We ran BEEF-vdW on Sc₄CSeS₂ (#65) and found that its density of electronic states g(E) within roughly 0.4 eV on either side of the Fermi level is 0.345 states/eV per atom. We ran HSE06 on AmS2 (P21/m) (remark: not the ground state) and found that its density of electronic states g(E) within roughly 0.4 eV on either side of the Fermi level is 0.168 states/eV per atom and its highest spin magnetic moment among all atomic sites is 5.728 μB. We ran HSE06 on Hf2RuAl3 (P63/mmc) (+1.2% uniaxial strain along [11-20]) and found that its density of electronic states g(E) within roughly 0.4 eV on either side of the Fermi level is 0.538 states/eV per atom, its total energy per atom referenced to zero strain is 1.309 meV per atom and its uniaxial tensile stress (negative in compression) is 2.249 GPa. When Ta2WN3 (P3) is calculated with vdW-DF-cx, the density of electronic states g(E) within roughly 0.4 eV on either side of the Fermi level is 0.430 states/eV per atom. We ran r²SCAN+rVV10 on Ti2Rh8Zn3InGa2 (I4/mmm) and found that its density of electronic states g(E) within roughly 0.4 eV on either side of the Fermi level is 0.237 states/eV per atom. When PtPd3Fe4 (I4/mmm) (spins alternating (001) planes) is calculated with PBEsol+SOC, the density of electronic states g(E) within roughly 0.4 eV on either side of the Fermi level is 0.996 states/eV per atom, the highest spin magnetic moment among all atomic sites is 2.878 μB, the largest single-atom μ_orb (magnitude) is 0.071 μB and the energy relative to the ferromagnetically initialized state is 50.64 meV per Fe atom. We ran N12 on Ni₆Ag₂Sn₄BiSb (#1) and found that its density of electronic states g(E) within roughly 0.4 eV on either side of the Fermi level is 0.481 states/eV per atom. We ran LDA on Nb₆C₅P (#162) and found that its density of electronic states g(E) within roughly 0.4 eV on either side of the Fermi level is 0.488 states/eV per atom.